DFT results

Formula; System; Theory; Remark; Enthalpy relative to the separated reactants at 298 K [kJ/mol]
post-reactive complex in the gas-phase abstraction reaction of H atoms with RuOF4 to give RuOF3 and HF; S = 1/2; PW6B95-D3(BJ)//ωB97X-D3(BJ); not checked against measurements; -324.0
the product complex of the gas-phase ligand exchange Ti(CH3)Cl3 + BH3 → TiHCl3 + BH2CH3; singlet; PW6B95-D3(BJ)//ωB97X-D3(BJ); not checked against measurements; -173.9
the reactant complex of the gas-phase oxidative addition Ru(cymene) + H2O → RuH(cymene)(OH); "triplet; cymene: p-cymene"; ωB97M-V//ωB97X-D3(BJ) (ωB97X-V for some structures); not checked against measurements; -48.3
post-reaction complex for the gas-phase ligand metathesis WOCl4 + AlI3 → WOCl3I + AlClI2; singlet spin state; r2SCAN-D4//ωB97X-D3(BJ); not checked against measurements; -75.4
post-reaction complex for the gas-phase ligand metathesis WF6 + Al(C2H5)3 → W(C2H5)F5 + Al(C2H5)2F; singlet spin state; PW6B95-D3(BJ)//ωB97X-D3(BJ); not checked against measurements; -146.9
the product complex of the gas-phase ligand exchange MoCl4 + AlH(CH3)2 → MoHCl3 + Al(CH3)2Cl; triplet; PBE0-D3(BJ)//ωB97X-D3(BJ); not checked against measurements; -146.2
the reactant complex of the gas-phase reaction Ru(cyclo[CHCHCHCHN])(EtCp) + Si(OH)4 → Ru(cyclo[CHCHCHCHN])(OSi(OH)3) + EtCpH; "singlet; second reactant: a molecular model of a silanol, in a model with no Si-H; surface modeled: silica; EtCpH: 1-ethylcyclopentadiene"; PW6B95-D3(BJ)//ωB97X-D3(BJ); not checked against measurements; -49.2
the product complex of the gas-phase ligand exchange Al(CH3)3 + AlH3 → AlH(CH3)2 + AlH2(CH3); singlet; PW6B95-D3(BJ)//ωB97X-D3(BJ); not checked against measurements; -151.6
initial complex formed by ScBr3 and SiH2Cl2 en route to Sc(SiHCl2)Br2 and HBr via gas-phase silylation; singlet spin state; ωB97M-V//ωB97X-D3(BJ); not checked against measurements; -67.9
the reactant complex of the gas-phase reaction WCl5 + HOSiH2OSiH2OH → W(OSiH2OSiH2OH)Cl4 + HCl; "doublet; second reactant: a molecular model of a pair of neighbouring silanols; surface modeled: silica"; PBE0-D3(BJ)//ωB97X-D3(BJ); "not checked against measurements; strong spin-orbit coupling is left out"; -83.4
the reactant complex of the gas-phase reaction CoCp(CO) + cyclo[NHSiH2NHSiH2] → CoH(cyclo[NSiH2NHSiH2])Cp(CO); "triplet; second reactant: a molecular model of a silazane ring of two Si; surface modeled: silicon nitride"; r2SCAN-D4//ωB97X-D3(BJ); "not checked against measurements; a structure keeps a stray imaginary mode"; -48.7
prereactive complex in the gas-phase abstraction reaction of H atoms with WF5 forming WF4 and HF; singlet spin state; ωB97M-V//ωB97X-D3(BJ); "not checked against measurements; strong spin-orbit coupling is left out"; -198.7
the reactant complex of the gas-phase reaction MoH2Cp2 + Si(OH)(OSiH3)3 → MoHCp2(OH) + SiH(OSiH3)3; "singlet; second reactant: a molecular model of a lone silanol; surface modeled: silica"; r2SCAN-D4//ωB97X-D3(BJ); not checked against measurements; -46.8
intermediate of the gas-phase ligand exchange Pt(MeCp)(CH3)3 + Al(CH3)3 → Pt(CH3)4 + Al(MeCp)(CH3)2; singlet, with both the reactant and the product bonds; PBE0-D3(BJ)//ωB97X-D3(BJ); not checked against measurements; -27.2
product complex of the gas-phase ligand exchange Ni(tmeda)Cl2 + AlH3 → NiH(tmeda)Cl + AlH2Cl; "triplet; tmeda: tetramethylethylenediamine"; PW6B95-D3(BJ)//ωB97X-D3(BJ); not checked against measurements; -150.1
reactant-side complex (gas-phase insertion, SiH2I2 + SiH2 → SiH2ISiH2I); singlet spin state; PBE0-D3(BJ)//ωB97X-D3(BJ); not checked against measurements; -101.7
post-reaction complex for the gas-phase ligand metathesis InF3 + Si2H6 → InHF2 + SiH3SiH2F; singlet spin state; ωB97M-V//ωB97X-D3(BJ); not checked against measurements; -164.8
an intermediate of the gas-phase oxidative addition Mo(CO)5 + SiH4 → MoH(SiH3)(CO)5; singlet, with both the old and the new bonds; PBE0-D3(BJ)//ωB97X-D3(BJ); not checked against measurements; -79.4
reactant complex of the gas-phase reaction Ru(EtCp)(dmpd) + C6H5OH → Ru(OC6H5)(dmpd) + EtCpH; "singlet; second reactant: a molecular model of a phenolic hydroxyl; surface modeled: an oxidised carbon mask, or a resist; EtCpH: 1-ethylcyclopentadiene, dmpd: 2,4-dimethylpentadienyl"; PW6B95-D3(BJ)//ωB97X-D3(BJ); not checked against measurements; -40.1
ZrF4···CH3OH precursor complex on the gas-phase protolysis pathway to Zr(CH3O)F3 + HF; singlet spin state; PBE0-D3(BJ)//ωB97X-D3(BJ); not checked against measurements; -74.6
an intermediate of the gas-phase ligand exchange BF3 + AlCl3 → BClF2 + AlCl2F; singlet, with both the old and the new bonds; PW6B95-D3(BJ)//ωB97X-D3(BJ); not checked against measurements; -36.8
reactant-side complex on the gas-phase pathway from WCl5 + Si(OOH)(OSiH3)3 to W(OOSi(OSiH3)3)Cl4 + HCl; "doublet; second reactant: a molecular model of a hydroperoxide; surface modeled: silica"; PBE0-D3(BJ)//ωB97X-D3(BJ); "not checked against measurements; strong spin-orbit coupling is left out"; -81.4
an intermediate of the gas-phase ligand exchange BF3 + BCl3 → BClF2 + BCl2F; singlet, with both the old and the new bonds; PW6B95-D3(BJ)//ωB97X-D3(BJ); not checked against measurements; 62.0
post-reaction complex for the gas-phase ligand metathesis Ti(CH3)Cl3 + AlH3 → TiH(CH3)Cl2 + AlH2Cl; singlet spin state; PW6B95-D3(BJ)//ωB97X-D3(BJ); not checked against measurements; -93.0
product complex of the gas-phase ligand exchange Cu(acac)2 + Zn(C2H5)2 → Cu(C2H5)(acac) + Zn(C2H5)(acac); "doublet; acac: acetylacetonate"; r2SCAN-D4//ωB97X-D3(BJ); not checked against measurements; -66.0
initial complex formed by Ni(CH2CHCH2)2 and Si2H6 en route to Ni(CH2CHCH2)(SiH3) and SiH3CH2CHCH2 via gas-phase silylation; singlet spin state; PBE0-D3(BJ)//ωB97X-D3(BJ); not checked against measurements; -7.3
the product complex of the gas-phase ligand exchange MoO2Cl2 + Al(N(CH3)2)3 → MoO2(N(CH3)2)Cl + Al(N(CH3)2)2Cl; singlet; PW6B95-D3(BJ)//ωB97X-D3(BJ); not checked against measurements; -222.5
reactant complex of the gas-phase reaction CH3C(O)OH + SiCl(OSiH3)3 → HCl + Si(OSiH3)3(OC(O)(CH3)); "singlet; second reactant: a molecular model of a chloride; surface modeled: silica"; PW6B95-D3(BJ)//ωB97X-D3(BJ); not checked against measurements; -36.2
intermediate in the gas-phase exchange of ligands between TaBr5 and AlH3 to give TaHBr4 and AlH2Br; singlet, with both the reactant and the product bonds; PBE0-D3(BJ)//ωB97X-D3(BJ); not checked against measurements; -135.8
the product complex of the gas-phase ligand exchange AlCl3 + AlH(CH3)2 → AlHCl2 + Al(CH3)2Cl; singlet; ωB97M-V//ωB97X-D3(BJ); not checked against measurements; -157.5
ScCl3···H2O2 precursor complex on the gas-phase protolysis pathway to Sc(OOH)Cl2 + HCl; singlet spin state; PBE0-D3(BJ)//ωB97X-D3(BJ); not checked against measurements; -111.2
gas-phase RhF6···SiH2Cl2 adduct formed prior to ligand exchange to RhClF5 and SiH2ClF; quartet state; PW6B95-D3(BJ)//ωB97X-D3(BJ); not checked against measurements; -98.9